According to HSE03, the LaNb2Al4 (100) surface (space group I4/mmm) (7.0-Å-thick slab) has a density of states within about 0.2 eV of the Fermi level of 0.577 states/eV per atom.

According to BLYP, a neutral missing iridium atom (v_Ir) in Ru6IrAg (space group P4/mmm) (relative to the pure elements, supercell of 32 atoms) (remark: doubtful: it includes the strain energy of another functional's geometry) has a formation energy of 2.02 eV.

At the MACE-MPA-0 (machine-learned potential) level, TiNi3Zn2 (space group P-3m1) shows a volume of 12.5 Å³/atom.

According to optB88-vdW, the Ca3Ir4Sn4 (100) surface (space group I-43m) (8.0-Å-thick slab) has a calculated band gap of 0.00 eV.

At the SevenNet-0 (machine-learned potential) level, a silicon-for-germanium substitution (Si_Ge) in Fe2Co5Ge (space group Pbam) (1 in every 4 substituted) shows a substitution energy of -0.73 eV.

According to PBEsol+DMFT, the Cr2CoGe (110) surface (space group F-43m) (6.0-Å-thick slab) has a calculated band gap of 0.00 eV.

At the PET-OMat-S (machine-learned potential) level, MgPt2Al (space group P4/mmm) shows a formation energy of -0.96 eV/atom.

According to HSE06, an antimony-for-phosphorus substitution (Sb_P) in a sheet of AgP2VS6 (1 in every 4 substituted) (remark: not the ground state; doubtful) has an ionization potential of 6.86 eV.

According to r2SCAN, the V3PtN (100) surface (space group C2/m) (13.2-Å-thick slab) has a surface energy of 2.66 J/m2.

According to SevenNet-l3i5 (machine-learned potential), NiAg2Cu5 (space group Cm) has a volume of 13.4 Å³/atom.

According to r2SCAN, TaW4Mo (space group P21/m) has a formation energy of -0.08 eV/atom.

According to LDA, CaZrNi2Sb2 (space group R3m) (remark: doubtful: it includes the strain energy of another functional's geometry) has a formation energy of -0.73 eV/atom.